LaPdAuSn2 [P2_1/m, no. 11] was studied in r²SCAN, where its average volume per atom equals 24 Å³ per atom.

Within r2SCAN shifted to the HSE06 gap, Ba3Y2O6 [I4/mmm] is found to have a refractive index at 589 nm (E ⊥ c) of 1.93 and a RI at 589 nm (along c) of 2.01.

Within r²SCAN, MgRh4Zn2Sn [R-3m, no. 166] is found to have a shortest Rh–Zn bond length of 2.58 angstrom, a shortest Rh–Sn bond length of 2.63 angstrom and a shortest Mg–Rh bond length of 2.67 angstrom.

Ga2CrMoO6 [C2/c, no. 15] was studied in r2SCAN+U, where its electron effective mass in a direction tilted 7 degrees from the a axis equals 5.9 m_e, its electron effective mass along [010] equals 6.9 m_e and its m_e* at 7° from the ab-plane normal equals 14 m_e.

K5AmTaP4 [Cc, no. 9] was studied in r2SCAN+rVV10, where its μ_0M equals 0.25 T.

Within r2SCAN+rVV10, BaMgS2 [Cmcm, no. 63] is found to have an energy spacing of the two uppermost valence bands of 0.15 eV.

Within r2SCAN+rVV10, Cs2WSe4 [Pnma] is found to have an average Bader charge of Cs of 0.81 e, an average Bader charge of W of 1.48 e and an average Bader charge of Se of -0.78 e.

ScPtSi [Pnma, no. 62] was studied in r²SCAN, where its second-order elastic constant C44 equals 93.8 GPa, its second-order elastic constant C55 equals 70.1 GPa and its second-order elastic constant C66 equals 43.4 GPa.

RbMgMnCl6 [C2] was studied in r2SCAN+U+rVV10 shifted to the HSE06 gap, where its computed E_onset − E_g equals 0.05 eV, its threshold energy for direct absorption of 10 per micrometer equals 2.64 eV, its coefficient of direct absorption for 589 nm light equals 0.60 per μm and its limiting efficiency of a 0.5-micrometre-thick solar cell based on the direct absorption spectrum equals 13.9 %.

Within r2SCAN+rVV10 shifted to the HSE06 gap, Tl2US4 [Pbam] is found to have a static refractive index n(0) of 2.89, a high-frequency dielectric constant of 8.37, a refractive index at 589 nm of 3.67, an optical anisotropy Δn in the long-wavelength limit of 0.133, a Δn(589 nm) of 0.720 and a threshold energy for direct absorption of 1 per micrometer of 1.62 eV.

Ca3UZr2N6 [C2/m, no. 12] was studied in r²SCAN, where its magnetic moment per atom equals 0.1 μB/atom.

MnTaS4 [C2/m, no. 12] was studied in r2SCAN+rVV10 (remark: metallic, and in good metals electrons carry most of the heat), where its ratio of bulk modulus to shear modulus equals 1.55, its P-wave velocity V_P equals 3.69 km s⁻¹, its S-wave velocity V_S equals 2.18 km s⁻¹, its average speed of sound equals 2.41 km s⁻¹, its Debye characteristic temperature equals 266 K and its κ_min equals 0.62 W m-1 K-1.

BaAgAuTe2 [Cmme] was studied in r2SCAN + SOC, where its band gap E_g including spin-orbit coupling (r2SCAN) equals 0.74 eV.

Within r2SCAN + SOC, K2Pd(SeO4)2 [P-1, no. 2] is found to have a SOC-induced valence-band spin splitting of 0.00 meV, a coefficient α of the SOC-induced valence-band spin splitting of 0.00 eV Å, a spin-orbit-induced spin splitting in the conduction band of 0.00 meV and a spin-splitting parameter α of the conduction band of 0.00 eV Å.

Within r²SCAN, Sc4PtAu3 [Pmmm, no. 47] is found to have a hyperbolic spectral bandwidth Δ(ħω) of 0.00 eV and an absorptive part ε_2 of the interband dielectric function averaged from 800 to 2500 nm of 15.

Within r²SCAN, BaSrAgAu [Amm2, no. 38] is found to have an absorption cross section per unit volume of a small sphere in water from 400 to 700 nm of 38 μm²/μm³ and an absorption cross section per unit volume of a small sphere in water from 700 to 1350 nm of 8.7 μm²/μm³.

RaMgF4 [Cmc2_1, no. 36] was studied in r2SCAN shifted to the HSE06 gap, where its real part of the refractive index for E ∥ a at 589 nm equals 1.52, its index of refraction for b-polarized light (589 nm) equals 1.51 and its RI at 589 nm (along c) equals 1.52.

La6ScGe2S14 [P3, no. 143] was studied in r²SCAN, where its DOS at the Fermi level equals 0.19 per eV per atom.

Cs3GdV2O8 [P-3m1, no. 164] was studied in r²SCAN, where its ab-plane hole mass equals 7.6 m_e and its hole effective mass along the c axis equals 3.2 m_e.

Mn2Pd5Pt [Pbam] was studied in r²SCAN, where its N(E_F) including spin-orbit coupling equals 0.85 per eV per atom.

Within r2SCAN+U+rVV10, C2H6MnO6 [P21/c] is found to have an n-type DOS effective mass of 5.8 m_e, a conduction-band effective DOS at 300 K of 3.5e+20 cm^-3, an energy separation to the next conduction band of the same spin of 0.05 eV, a m*_DOS,h of 24 m_e, a 300 K effective density of valence-band states N_V of 3e+21 cm^-3 and an energy offset ΔE to the next same-spin valence band of 0.00 eV.

Within r²SCAN, MoAl [Fd-3m, no. 227] is found to have a plasma frequency of 3.48 eV, an rms band velocity at the Fermi level of 5.43 ×10⁵ m/s and a ρ_0λ product of 23.5 ×10⁻¹⁶ Ω m².

Na4Yb2SiP4 [Cc] was studied in r²SCAN, where its silicon electric field gradient (V_zz) equals -1.28 ×10²¹ V/m² and its silicon electric field gradient (EFG) asymmetry parameter equals 0.80.

ScZr2Ag6 [R-3m] was studied in r²SCAN, where its orbital-resolved DOS at E_F for Sc 3d (eV⁻¹ per Sc atom) equals 1.73, its orbital-resolved DOS at E_F for Zr 4d (eV⁻¹ per Zr atom) equals 1.48 and its orbital-resolved DOS at E_F for Ag 4d (eV⁻¹ per Ag atom) equals 0.061.